vdW-DF2 run on In2Hg3S6 (P3m1, No. 156), uniaxially strained by +2% along [11-20] finished: energy relative to the unstrained cell = 0.855 meV/atom, uniaxial stress, positive in tension = 0.482 GPa
PET-OMAD-S (machine-learned potential) run on TiNbAl4 (Amm2) (remark: without LO-TO splitting) finished: highest zone-center phonon frequency = 346 cm⁻¹
PBEsol run on W3Mo2 (C2/m), -1.6% biaxial strain in the (001) plane finished: density of states within about 0.2 eV of the Fermi level = 0.522 states/eV per atom, energy relative to the unstrained cell = 14.97 meV/atom, mean in-plane stress, positive in tension = -9.595 GPa
PET-OMat-S+D3(BJ) (machine-learned potential) run on W3MoS2Se6 (P3m1) finished: volume = 19.3 Å³ per atom
PBE+D3(BJ) run on MoW2TaS8 (P3m1, No. 156), uniaxially strained by -1.5% along [1-100] finished: density of states within about 0.4 eV of the Fermi level = 0.173 states/eV per atom, energy relative to the unstrained cell = 2.934 meV/atom, uniaxial stress, positive in tension = -3.361 GPa
GFN1-xTB (tight binding) run on ZrSi2N4 (R3m, No. 160), in the GeSi2N4 lattice finished: calculated band gap = 1.19 eV
PBE run on MgBa2F6 (P-3m1, No. 164) finished: hole mass (harmonic mean over directions) = 6.871 m_e
optB88-vdW run on ZnCdCl4, 2D sheet (remark: without LO-TO splitting) finished: highest zone-center phonon frequency = 238 cm⁻¹
PBEsol run on Zn13Sr (Fm-3c, No. 226), (001) plane strained biaxially by -3%, remaining dimensions unchanged finished: density of states within about 0.4 eV of the Fermi level = 0.145 states/eV per atom, energy relative to the unstrained cell = 23.25 meV/atom, mean in-plane stress, positive in tension = -7.978 GPa
HSE06 run on VSe2, 2D sheet, both in-plane lattice constants changed by +0.8% (remark: not the ground state) finished: calculated band gap = 0.00 eV
PBE run on CrFeHgZn (P4mm), at 6 GPa (remark: not the ground state) finished: density of states within about 0.2 eV of the Fermi level = 0.682 states/eV per atom, mean Fermi velocity = 2.511 10⁵ m/s, spin polarisation near the Fermi level = -48.83 %, largest spin moment on one atom = 3.535 μB
PBEsol run on LaAs (F-43m, No. 216), external pressure of 1 GPa finished: density = 4.770 g/cm³, mean distance to the nearest neighbour = 2.892 Å, shortest distance from La to another atom = 2.892 Å
PBE run on Nb2ScKO6 (P4/mmm, No. 123), external pressure of 5 GPa finished: lattice constant a = 3.982 Å, lattice constant c = 7.875 Å, density = 4.866 g/cm³, mean distance to the nearest neighbour = 2.129 Å, shortest distance from Sc to its first shell of neighbours = 2.662 Å, longest distance from Sc to its first shell of neighbours = 2.816 Å
PBE run on Zr2Si (R-3m) finished: lowest optical phonon at the zone centre (negative if imaginary) = 174.8 cm⁻¹
rev-vdW-DF2 run on PbInTe (R-3m, No. 166) finished: formation energy = -0.03 eV per atom
PBE run on GaSc3Si (Pm-3m, No. 221) finished: bulk modulus = 59 GPa